Calculated properties

With r²SCAN, we obtain for Zr2Pt3Al5 (Cmc21, no. 36) a shear modulus μ of 64.8 GPa, an elastic modulus of 170 GPa, a Poisson's ratio (μ) of 0.31, a ρ_calc of 8.86 g/cm³, a K of 149 GPa and a universal anisotropic index of 0.25. Calculations on ZnSn4 (I4/mmm) with r²SCAN yield an incompressibility of 52 GPa. Calculations on La2NiP (Cmcm, no. 63) with r2SCAN+rVV10 yield an absorptive part ε2 of the interband dielectric function averaged from 800 to 2500 nm of 21. Calculations on Zr6PtAl2 (P-62m, no. 189) with r²SCAN yield a ħω_p (intraband, unscreened) of 3.85 eV, a minimum Drude plasma frequency over polarization directions of 2.43 eV, a lowest plasmon energy ħω_pl of 15.57 eV, a solar energy absorption of an opaque layer of 43 %, a luminous transmittance of a 10 nm thick film of 20 % and a width of the hyperbolic frequency range of 0.00 eV. Calculations on NbVGaC (P-3m1, no. 164) with r²SCAN yield an electronic DOS at the Fermi energy of 0.57 per eV per atom. Calculations on CaIn (I4/mmm, no. 139) with r²SCAN yield a volume per atom of 28.2 Å³/atom. Calculations on Pd2ZnIn (P4/mmm) with r²SCAN yield a ΔHf of -0.54 eV atom⁻¹. Calculations on Na2Mn2Si2O7 (P21/c, no. 14) with r2SCAN+U yield a Neel temperature of 19 K, a T_MFA of 71 K, a Curie-Weiss temperature θCW of -69 K, an energy span of the magnon dispersion of 8.0 meV and a largest spin-wave velocity of 2.9 km/s. When Na2Mn2Si2O7 (phase not stated) is measured, the Néel temperature is 26 K. With r2SCAN+rVV10, we obtain for C14H12Cl6Si2 (P-1, no. 2) an electron effective mass at 4° from [110] of 2.0 m₀, an electron effective mass at 4° from [1−11] of 2.5 m₀ and an electron effective mass at 29° from [10−1] of 7.0 m₀. Calculations on TiAgIn (Cmcm, no. 63) with r²SCAN yield an elastic constant C11 of 156 GPa, an elastic constant C12 of 70.6 GPa, an elastic constant C13 of 57.0 GPa, an elastic constant C22 of 159 GPa, an elastic constant C23 of 61.5 GPa and an elastic constant C33 of 199 GPa. With r2SCAN+rVV10, we obtain for Cs3CeAc2Te6 (C2/m, no. 12) a m(Ce) of 1.05 μ_B. Calculations on Rb4ThO4 (C2/m, no. 12) with r²SCAN yield an average Bader volume of Rb of 28.0 Å3, an average Bader volume of Th of 19.3 Å3 and an average Bader volume of O of 17.8 Å3. With r²SCAN, we obtain for RuPd8 (I4/mmm, no. 139) an absorptive part ε2 of the interband dielectric function averaged from 800 to 2500 nm of 57. Calculations on Rb2AuCl (Cmcm) with r2SCAN + spin-orbit coupling yield a valence-band spin-splitting energy of 0.00 meV, a valence-band spin-splitting coefficient α of 0.00 eV Å, a conduction band spin-splitting energy of 0.00 meV and a k-linear conduction-band spin-splitting coefficient of 0.00 eV Å. With r2SCAN+rVV10, we obtain for C15H11FO (Cc, no. 9) a ΔHf of -0.12 eV atom⁻¹. With r²SCAN, we obtain for Sr2Ca2Ga3 (C2/m, no. 12) a ħω_p (intraband, unscreened) of 3.48 eV, a minimum Drude plasma frequency over polarization directions of 2.18 eV, a lowest plasmon energy ħω_pl of 10.88 eV, a plasmonic FOM (−Re ε/Im ε) at 633 nm of 0.51, a solar energy absorption of an opaque layer of 39 % and a luminous transmittance of a 10 nm thick film of 37 %.